First-principles data

A (100) slab of scandium zirconium titanium phosphide ScZrTi2P2 (space group I4mm) (3.7 Å thick film) was studied in LDA, where its D(E) averaged from about 0.2 eV below to about 0.2 eV above EF equals 1.694 states/eV per atom.

Within BEEF-vdW, a thin (100)-oriented layer of Cr4Ru intermetallic (roughly 10 Å in thickness, a {210} face of the cubic parent, outermost chromium substituted with tantalum) (remark: doubtful) is found to have a D(E) averaged from about 0.2 eV below to about 0.2 eV above EF of 1.075 states/eV per atom, a spin polarisation of the electronic states near the Fermi level of -11.29 % and a maximum atom-resolved spin moment of 0.887 Bohr magnetons.

ordered W0.5Mo0.5Ge (space group P-6m2) was studied in r2SCAN+SOC, where its D(E) averaged from about 0.2 eV below to about 0.2 eV above EF equals 0.314 states/eV per atom and its avg. Fermi velocity vF equals 4.264 10⁵ m/s.

Within r²SCAN, a (11-20) slab of lanthanum ruthenium silicide La2RuSi (space group R3m) (6.3 Å thick film) is found to have a D(E) averaged from about 0.2 eV below to about 0.2 eV above EF of 0.751 states/eV per atom.

The (111) surface of Ti3In (space group Pm-3m) (4.7 Å film) was studied in HSE03, where its D(E) averaged from about 0.2 eV below to about 0.2 eV above EF equals 1.537 states/eV per atom.

A (100) slab of lanthanum indium selenide La5InSe4 (space group I4/m) (9.7 Å thick film) was studied in r²SCAN, where its D(E) averaged from about 0.2 eV below to about 0.2 eV above EF equals 0.549 states/eV per atom.

Within r2SCAN+D3(BJ), an atomically thin sheet of ordered PtSe1.5Te0.5 (space group Pm) (3-layer stack) is found to have a D(E) averaged from about 0.2 eV below to about 0.2 eV above EF of 0.177 states/eV per atom.

Within r²SCAN, a (110) slab of Hf3Zr2CN4 (space group I4mm) (9.1 Å thick film) is found to have a D(E) averaged from about 0.2 eV below to about 0.2 eV above EF of 0.258 states/eV per atom.